Ni₂Fe₁₀O₁₅(SeO₃)₂ (P321) was studied in derived from the RPA on the spins' coupling (on r²SCAN+U's orbitals), where its lead of the best antiparallel order over parallel spins by the RPA equals 217 meV per magnetic atom.